[HSE06+D3(BJ)] CdH2O2, N substitutional on O (NO) in a sheet, sublattice concentration 1/14 (remark: doubtful): VBM depth below vacuum = 4.74 eV
[HSE06@PBE] monoclinic gallium(II) telluride [C2/m], freestanding sheet, 1-layer-thick film (remark: doubtful: the k-mesh, or the interpolation on it, may be too coarse): VBM depth below vacuum = 5.22 eV; vs measured: GaTe (C2/m): ionisation energy = 4.95 eV
[LDA] NaLuS2 (sodium lutetium sulfide) [R-3m], (11-20) slab, 7.6 Å thick film: VBM depth below vacuum = 5.30 eV
[RPBE+D3] Li3PSe4 (lithium tetraselenophosphate) [I-42m], (100) slab, 14.9 Å thick film: VBM depth below vacuum = 5.28 eV
[LAK] KSbS2 (001) [C2/c], 5.8 Å thick film: VBM depth below vacuum = 5.00 eV
[PBEsol] GaAlNP (11-20) [R3m], 6.9 Å thick film: VBM depth below vacuum = 4.83 eV
[PBEsol] LiNbO3-type magnesium metasilicate (11-20), 4.9 Å thick film: VBM depth below vacuum = 6.23 eV
[PBEsol] lautite (CuAsS) [Pnma], (010) surface, 5.6 Å film: VBM depth below vacuum = 4.96 eV
[PBEsol] SiO2 (silicon dioxide), thin (001)-oriented layer, thickness ~9 Å, S replacing the outermost O atoms: VBM depth below vacuum = 7.07 eV
[rSCAN] GeSiO4 [Cmmm], (100) surface, 12.3 Å film: VBM depth below vacuum = 8.52 eV
[PBEsol] KI (potassium iodide), thin (001)-oriented layer, thickness ~10 Å, Na replacing the outermost K atoms: VBM depth below vacuum = 6.15 eV
[PBEsol] TiGe2O6 (001) [C2], 17.6 Å thick film: VBM depth below vacuum = 8.16 eV
[PBE] β-TaNO [P21/c], (001) surface, 7.7 Å film: VBM depth below vacuum = 6.84 eV
[rev-vdW-DF2] SnSb2Te4 [R-3m], freestanding sheet, 2L: VBM depth below vacuum = 4.86 eV
[r2SCAN+rVV10] r-BN [R3m], sheet, 2 layers (remark: doubtful): VBM depth below vacuum = 6.09 eV
[PBEsol] β-gallium(III) nitride (110), 15.9 Å thick film: VBM depth below vacuum = 5.82 eV; vs measured: GaN (P63mc): ionisation energy = 7.5 eV (p-type; sum of electron affinity and band gap)